Relaxed structures from a DFT study of the reaction CoCp(CO)2 → Co(C5H5)(CO)* + CO (neutral ligand's displacement) on hydroxylated α-Al2O3(0001), with 15.3 bridging OH per nm²

They can include metastable forms and reference structures, such as a clean host or a free molecule. Learned potentials proposed many of the starting structures, and made any amorphous part.

A slab (Al49C6CoH26O85), relaxed in r2SCAN+rVV10 with the first 35 atoms held:
167
Lattice="12.5758 0 0 -6.2879 10.891 0 0 0 25" pbc="T T F"
Al 0.001 0 6
Al 8.085 1.556 6
Al 3.594 3.112 6
Al -0.897 4.668 6
Al 7.187 6.224 6
Al 2.696 7.78 6
Al -1.796 9.335 6
O 11.002 0.59 6.137
O 1.299 1.069 6.137
O 3.871 1.453 6.137
O 6.511 2.146 6.137
O 9.383 2.625 6.137
O -0.621 3.009 6.137
O 2.019 3.702 6.137
O 4.892 4.181 6.137
O 7.464 4.565 6.137
O -2.472 5.258 6.137
O 0.401 5.737 6.137
O 2.972 6.121 6.137
O 5.612 6.814 6.137
O -4.091 7.293 6.137
O -1.519 7.677 6.137
O 1.121 8.369 6.137
O 3.994 8.848 6.137
O 6.565 9.233 6.137
O -3.37 9.925 6.137
O -0.498 10.404 6.137
O 2.074 10.789 6.137
Al 5.391 1.038 7.002
Al 0.899 2.594 7.002
Al 8.984 4.149 7.002
Al 4.492 5.705 7.002
Al 0.001 7.261 7.002
Al -4.491 8.817 7.002
Al 3.594 10.373 7.002
Al 2.696 0.518 7.281
Al 10.78 2.075 7.281
Al 6.29 3.631 7.28
Al 1.797 5.188 7.281
Al -2.695 6.743 7.28
Al 5.39 8.299 7.281
Al 0.9 9.854 7.28
O 4.277 0.065 8.279
O 6.789 0.56 8.279
O 9.598 0.933 8.278
O -0.215 1.623 8.28
O 2.298 2.119 8.283
O 5.109 2.491 8.279
O 7.868 3.176 8.28
O 10.382 3.67 8.277
O 0.618 4.045 8.283
O 3.377 4.731 8.283
O 5.888 5.223 8.279
O 8.698 5.599 8.278
O -1.115 6.289 8.277
O 1.401 6.782 8.279
O 4.205 7.153 8.28
O 6.97 7.844 8.277
O -3.092 8.338 8.276
O -0.283 8.712 8.279
O 2.477 9.401 8.278
O 4.992 9.894 8.276
O -4.774 10.269 8.277
Al 3.6 3.111 9.147
Al -0.901 4.667 9.148
Al 0.001 -0.001 9.15
Al 8.088 1.554 9.153
Al 7.186 6.221 9.151
Al 2.695 7.78 9.154
Al -1.796 9.333 9.151
Al 5.394 1.034 9.611
Al 0.897 2.596 9.613
Al 8.976 4.149 9.613
Al 4.491 5.705 9.612
Al -0.005 7.266 9.608
Al -4.494 8.814 9.609
Al 3.591 10.372 9.611
O 8.361 0.12 10.462
O 11.186 0.477 10.465
O 1.114 0.965 10.462
O 3.871 1.673 10.453
O 6.692 2.034 10.472
O 9.197 2.519 10.465
O -0.621 3.233 10.464
O 2.209 3.601 10.491
O 4.695 4.079 10.486
O 7.458 4.786 10.464
O -2.291 5.144 10.466
O 0.205 5.636 10.457
O 2.972 6.323 10.479
O 5.799 6.702 10.455
O 8.301 7.185 10.461
O -1.522 7.899 10.462
O 1.309 8.25 10.467
O 3.805 8.738 10.457
O 6.563 9.458 10.457
O -3.184 9.81 10.463
O -0.681 10.296 10.466
Al 2.696 0.505 11.378
Al 10.778 2.071 11.386
Al 6.295 3.625 11.407
Al 1.767 5.197 11.378
Al -2.697 6.741 11.39
Al 5.393 8.297 11.381
Al 0.906 9.849 11.39
Al 12.554 0.016 11.723
Al 8.063 1.575 11.727
Al 3.584 3.101 11.71
Al -0.928 4.688 11.718
Al 7.164 6.244 11.719
Al 2.679 7.794 11.732
Al -1.812 9.351 11.724
O 4.227 7.328 12.545
O 6.938 0.439 12.605
O 9.608 1.1 12.567
O -0.413 1.548 12.619
O 2.452 1.984 12.583
H 0.336 2.166 12.591
O 5.112 2.651 12.581
O 7.664 3.096 12.628
O -2.043 3.554 12.609
O 0.623 4.232 12.563
O 6.023 5.117 12.588
H 3.974 5.236 12.625
O 8.703 5.767 12.566
O -1.321 6.208 12.626
O 1.569 6.648 12.611
H -0.572 6.828 12.647
O 6.765 7.768 12.61
O -2.944 8.224 12.605
H 7.517 8.382 12.641
O -0.271 8.87 12.565
O 2.273 9.317 12.626
O 5.139 9.781 12.603
O -4.766 10.43 12.559
O -2.217 10.873 12.625
H 4.825 0.596 12.655
H 8.411 3.717 12.658
O 3.22 4.62 12.74
H 3.029 9.927 12.656
H 7.312 0.166 13.446
H 2.856 1.706 13.408
H -1.657 3.274 13.442
H -2.57 7.944 13.444
H 5.501 9.488 13.443
H 9.77 1.348 13.477
H 5.192 2.952 13.491
H 0.766 4.564 13.454
H 6.323 4.883 13.47
H 8.853 6.016 13.478
H 1.914 6.392 13.481
H 4.414 7.557 13.455
H -0.093 9.106 13.474
H -4.59 10.653 13.472
H 1.056 2.584 14.492
Co 3.147 4.602 14.784
C 4.296 5.82 15.011
C 1.646 3.124 15.215
O 5.058 6.643 15.326
H 3.404 1.757 15.519
C 2.905 2.693 15.727
H 0.347 4.894 15.664
C 1.28 4.367 15.798
C 3.362 3.713 16.593
C 2.362 4.754 16.632
H 4.29 3.721 17.144
H 2.427 5.658 17.218

A slab (Al49C6CoH26O85), relaxed in r2SCAN+rVV10 with the first 35 atoms held:
167
Lattice="12.5758 0 0 -6.2879 10.891 0 0 0 25" pbc="T T F"
Al 0.001 0 6
Al 8.085 1.556 6
Al 3.594 3.112 6
Al -0.897 4.668 6
Al 7.187 6.224 6
Al 2.696 7.78 6
Al -1.796 9.335 6
O 11.002 0.59 6.137
O 1.299 1.069 6.137
O 3.871 1.453 6.137
O 6.511 2.146 6.137
O 9.383 2.625 6.137
O -0.621 3.009 6.137
O 2.019 3.702 6.137
O 4.892 4.181 6.137
O 7.464 4.565 6.137
O -2.472 5.258 6.137
O 0.401 5.737 6.137
O 2.972 6.121 6.137
O 5.612 6.814 6.137
O -4.091 7.293 6.137
O -1.519 7.677 6.137
O 1.121 8.369 6.137
O 3.994 8.848 6.137
O 6.565 9.233 6.137
O -3.37 9.925 6.137
O -0.498 10.404 6.137
O 2.074 10.788 6.137
Al 5.39 1.038 7.002
Al 0.899 2.594 7.002
Al 8.984 4.149 7.002
Al 4.492 5.705 7.002
Al 0.001 7.261 7.002
Al -4.49 8.817 7.002
Al 3.594 10.373 7.002
Al 2.695 0.519 7.282
Al 10.78 2.075 7.281
Al 6.29 3.631 7.281
Al 1.797 5.187 7.281
Al -2.694 6.742 7.28
Al 5.391 8.299 7.281
Al 0.899 9.855 7.28
O 4.275 0.066 8.28
O 6.788 0.56 8.278
O 9.597 0.932 8.278
O -0.215 1.622 8.279
O 2.298 2.12 8.283
O 5.108 2.492 8.281
O 7.869 3.176 8.281
O 10.382 3.67 8.277
O 0.618 4.045 8.283
O 3.378 4.732 8.284
O 5.888 5.224 8.281
O 8.699 5.6 8.277
O -1.115 6.289 8.277
O 1.401 6.782 8.278
O 4.206 7.153 8.282
O 6.969 7.843 8.28
O -3.093 8.338 8.277
O -0.284 8.712 8.278
O 2.478 9.401 8.277
O 4.993 9.894 8.276
O -4.775 10.268 8.277
Al 0.001 0.001 9.15
Al 2.695 7.782 9.149
Al 8.087 1.553 9.153
Al 3.598 3.11 9.151
Al -0.9 4.666 9.15
Al 7.189 6.22 9.151
Al -1.797 9.334 9.151
Al 5.391 1.035 9.611
Al 0.898 2.597 9.617
Al 8.98 4.147 9.612
Al 4.49 5.705 9.612
Al -0.007 7.265 9.607
Al -4.494 8.816 9.611
Al 3.591 10.373 9.61
O 8.359 0.118 10.463
O 11.187 0.475 10.463
O 1.114 0.963 10.46
O 3.87 1.677 10.456
O 6.694 2.033 10.47
O 9.198 2.517 10.466
O -0.623 3.233 10.461
O 2.213 3.604 10.491
O 4.697 4.083 10.489
O 7.461 4.785 10.461
O -2.291 5.143 10.466
O 0.204 5.635 10.453
O 2.972 6.325 10.479
O 5.795 6.698 10.469
O 8.298 7.185 10.464
O -1.523 7.901 10.46
O 1.306 8.254 10.463
O 3.805 8.74 10.457
O 6.565 9.454 10.462
O -3.188 9.811 10.465
O -0.683 10.296 10.464
Al 2.695 0.509 11.386
Al 10.783 2.07 11.389
Al 6.297 3.622 11.394
Al 1.762 5.196 11.377
Al -2.692 6.741 11.387
Al 5.393 8.297 11.382
Al 0.9 9.849 11.39
Al 12.555 0.019 11.721
Al 8.066 1.571 11.726
Al 3.584 3.109 11.72
Al -0.927 4.684 11.725
Al 7.171 6.241 11.72
Al 2.67 7.792 11.718
Al -1.817 9.354 11.723
O 6.939 0.438 12.606
O 9.607 1.091 12.564
O -0.429 1.536 12.617
O 2.451 1.991 12.584
O 5.117 2.652 12.577
O 7.67 3.095 12.628
O -2.041 3.55 12.615
H 8.429 3.703 12.649
O 0.627 4.23 12.554
O 6.05 5.102 12.604
O 8.709 5.764 12.564
O -1.323 6.209 12.621
O 1.551 6.655 12.59
H -0.569 6.822 12.647
O 4.215 7.332 12.558
O 6.762 7.758 12.629
O -2.947 8.223 12.602
O -0.276 8.874 12.566
O 2.275 9.311 12.63
O 5.142 9.774 12.608
H 3.023 9.933 12.649
O -4.773 10.439 12.574
O -2.219 10.874 12.621
H 4.818 0.602 12.656
H 0.322 2.149 12.675
O 3.228 4.638 12.75
H 3.979 5.261 12.655
H 7.515 8.373 12.662
H 7.312 0.168 13.448
H 2.815 1.719 13.43
H -1.647 3.272 13.446
H 6.444 4.782 13.42
H 4.319 7.689 13.439
H -2.573 7.949 13.443
H 5.544 9.507 13.438
H 9.79 1.33 13.472
H 5.197 2.928 13.493
H 0.805 4.493 13.465
H 8.888 6.006 13.472
H 1.849 6.387 13.473
H -0.113 9.127 13.474
H -4.628 10.726 13.477
H 5.31 6.317 14.522
Co 3.024 4.577 14.776
C 1.915 3.306 14.969
C 4.598 5.931 15.235
H 2.955 7.474 15.189
O 1.181 2.457 15.277
C 3.333 6.528 15.553
H 5.642 4.107 15.997
C 4.768 4.74 15.979
C 2.687 5.664 16.462
C 3.563 4.545 16.711
H 1.71 5.803 16.9
H 3.342 3.716 17.367

A slab (Al49C6CoH26O85), relaxed in r2SCAN+rVV10 with the first 35 atoms held:
167
Lattice="12.5758 0 0 -6.2879 10.891 0 0 0 25" pbc="T T F"
Al 0.001 0 6
Al 8.085 1.556 6
Al 3.594 3.112 6
Al -0.897 4.668 6
Al 7.187 6.224 6
Al 2.696 7.78 6
Al -1.796 9.335 6
O 11.002 0.59 6.137
O 1.299 1.069 6.137
O 3.871 1.453 6.137
O 6.511 2.146 6.137
O 9.383 2.625 6.137
O -0.621 3.009 6.137
O 2.019 3.702 6.137
O 4.892 4.181 6.137
O 7.464 4.565 6.137
O -2.472 5.258 6.137
O 0.401 5.737 6.137
O 2.972 6.121 6.137
O 5.612 6.814 6.137
O -4.091 7.293 6.137
O -1.519 7.677 6.137
O 1.121 8.369 6.137
O 3.994 8.848 6.137
O 6.565 9.233 6.137
O -3.37 9.925 6.137
O -0.498 10.404 6.137
O 2.074 10.788 6.137
Al 5.39 1.038 7.002
Al 0.899 2.594 7.002
Al 8.984 4.149 7.002
Al 4.492 5.705 7.002
Al 0.001 7.261 7.002
Al -4.49 8.817 7.002
Al 3.594 10.373 7.002
Al 2.696 0.518 7.281
Al 10.78 2.074 7.281
Al 6.29 3.631 7.281
Al 1.797 5.188 7.281
Al -2.695 6.743 7.28
Al 5.39 8.299 7.282
Al 0.899 9.854 7.28
O 4.276 0.066 8.28
O 6.789 0.56 8.279
O 9.598 0.933 8.278
O -0.215 1.623 8.28
O 2.298 2.119 8.283
O 5.108 2.491 8.28
O 7.868 3.176 8.281
O 10.382 3.67 8.277
O 0.618 4.045 8.283
O 3.377 4.731 8.283
O 5.888 5.223 8.279
O 8.698 5.599 8.278
O -1.116 6.289 8.277
O 1.401 6.782 8.279
O 4.205 7.153 8.281
O 6.97 7.844 8.278
O -3.092 8.339 8.276
O -0.283 8.712 8.279
O 2.478 9.4 8.279
O 4.992 9.894 8.276
O -4.774 10.269 8.277
Al 3.599 3.111 9.147
Al -0.901 4.668 9.147
Al 0.001 -0.001 9.15
Al 8.088 1.554 9.154
Al 7.186 6.221 9.151
Al 2.695 7.78 9.154
Al -1.796 9.333 9.151
Al 5.394 1.034 9.611
Al 0.897 2.596 9.613
Al 8.976 4.149 9.613
Al 4.491 5.705 9.612
Al -0.005 7.267 9.608
Al -4.494 8.815 9.61
Al 3.591 10.372 9.612
O 8.36 0.12 10.463
O 11.186 0.477 10.466
O 1.114 0.965 10.463
O 3.871 1.673 10.455
O 6.692 2.034 10.473
O 9.197 2.519 10.465
O -0.622 3.234 10.464
O 2.209 3.601 10.491
O 4.695 4.08 10.486
O 7.458 4.786 10.464
O -2.292 5.145 10.466
O 0.205 5.637 10.456
O 2.972 6.323 10.48
O 5.799 6.702 10.456
O 8.301 7.185 10.461
O -1.522 7.899 10.462
O 1.309 8.25 10.468
O 3.805 8.738 10.458
O 6.563 9.458 10.457
O -3.184 9.81 10.464
O -0.681 10.296 10.466
Al 2.697 0.505 11.38
Al 10.778 2.071 11.386
Al 6.295 3.625 11.408
Al 1.766 5.197 11.377
Al -2.697 6.742 11.39
Al 5.393 8.297 11.382
Al 0.905 9.849 11.391
Al 12.554 0.016 11.723
Al 8.063 1.575 11.727
Al 3.584 3.101 11.71
Al -0.929 4.688 11.717
Al 7.164 6.244 11.719
Al 2.679 7.794 11.732
Al -1.812 9.352 11.724
O 4.227 7.326 12.546
O 6.937 0.439 12.605
O 9.608 1.099 12.567
O -0.413 1.548 12.619
O 2.452 1.986 12.585
H 0.337 2.165 12.591
O 5.111 2.652 12.583
O 7.665 3.096 12.628
O -2.043 3.554 12.608
O 0.622 4.232 12.56
O 6.025 5.116 12.589
H 3.97 5.24 12.623
O 8.703 5.768 12.566
O -1.321 6.208 12.626
O 1.568 6.649 12.611
H -0.572 6.828 12.646
O 6.765 7.768 12.61
O -2.943 8.224 12.606
H 7.517 8.382 12.642
O -0.271 8.87 12.565
O 2.273 9.317 12.626
O 5.139 9.781 12.604
O -4.766 10.431 12.56
O -2.217 10.873 12.626
H 4.824 0.597 12.657
H 8.412 3.716 12.658
O 3.219 4.621 12.739
H 3.029 9.928 12.657
H 7.308 0.169 13.448
H 2.853 1.713 13.414
H -1.659 3.275 13.443
H -2.569 7.944 13.444
H 5.503 9.488 13.443
H 9.77 1.348 13.477
H 5.188 2.958 13.492
H 0.763 4.568 13.45
H 6.333 4.88 13.467
H 8.852 6.017 13.478
H 1.913 6.393 13.481
H 4.415 7.551 13.458
H -0.093 9.107 13.475
H -4.59 10.655 13.473
H 1.045 2.597 14.491
Co 3.149 4.602 14.783
C 4.338 5.782 15.008
C 1.627 3.145 15.215
O 5.126 6.581 15.32
H 3.367 1.771 15.572
H 0.334 4.935 15.611
C 2.873 2.715 15.754
C 1.262 4.403 15.77
C 3.324 3.749 16.608
C 2.331 4.798 16.614
H 4.244 3.76 17.172
H 2.394 5.711 17.185
